| formula | symmetry | system | functional | remark | result |
|---|---|---|---|---|---|
| TaW3S7Te | P1, No. 1 | neutral V(S) (site 4 of 7), 24 atoms per supercell, pure elements as reference | HSE06+D3(BJ) | doubtful: it includes the strain energy of another functional's geometry | energy of formation 3.9 eV |
| NaCuAgPS4 | I-4, No. 82 | - | PBEsol | - | volume per atom 20 Å³ per atom |
| Mn2Ge | P63/mmc | As substituting for Ge, 25% As | TM | - | DOS near EF (about ±0.4 eV) 0.797 states/eV per atom; spin polarisation in the vicinity of the Fermi level -14.62 %; total spin moment ms of the cell 15.73 μ_B; maximum local spin moment 2.421 μ_B |
| WSnS2Se2 | P-6m2, No. 187 | Pb(Sn), 1 out of 4 | HSE06+D3(BJ) | - | DOS near EF (about ±0.4 eV) 0.241 states/eV per atom |
| Sr2CaAl9 | R-3m | neutral Al vacancy (site 3 of 3), 48-atom cell, from the pure elements | MS-B86bl | doubtful: it includes the strain energy of another functional's geometry | energy of formation 0.9 eV |
| NbSn3S8 | - | nanosheet | r2SCAN | - | DOS near EF (about ±0.4 eV) 0.200 states/eV per atom |
| PbCd3S4 | Cm, No. 8 | - | N12 | - | volume per atom 26 Å³ per atom |
| Sn3Ge4Se2Te5 | Cm, No. 8 | neutral Sn(Se) (next to 3 Ge and 3 Sn), 42 atoms per supercell, pure elements as reference | PBEsol | - | energy of formation 1.4 eV |
| Pt2B | Fddd, No. 70 | - | PET-MAD-S 1.6 (machine-learned potential) | - | formation energy from the elements -0.3 eV atom⁻¹ |
| RhCu3 | I4/mmm, No. 139 | - | PET-OMat-S (machine-learned potential) | - | volume per atom 13 Å³ per atom |
| Ta3Si5C8 | Pm, No. 6 | neutral V(Si) (site 4 of 5), 32 atoms per supercell, pure elements as reference | PET-OMat-S (machine-learned potential) | - | energy of formation 2.0 eV |
| MnSe | R-3m, No. 166 | - | PBEsol+DMFT | not the ground state | maximum long-time d-shell magnetic moment in the paramagnetic phase 4.220 μ_B; maximum instantaneous local moment of a d shell 4.290 μ_B |
| Zr2TaMoC4 | R3m, No. 160 | - | SevenNet-l3i5 (machine-learned potential) | - | formation energy from the elements -0.6 eV atom⁻¹ |
| Ti2PdN (11-20) surface | R-3m, No. 166 | 4.4 Å slab | HSE06 | - | work function 3.6 eV |
| Li2H4O2BrI | Pmm2, No. 25 | N(O) (site 1 of 2), 1 out of 8 | PBEsol | - | total spin moment ms of the cell 1 μ_B |
| MgSc4AgZn2 | R-3m, No. 166 | - | MACE-MPA-0 (machine-learned potential) | without LO-TO splitting | maximum zone-center phonon frequency (no LO-TO splitting) 250 1/cm |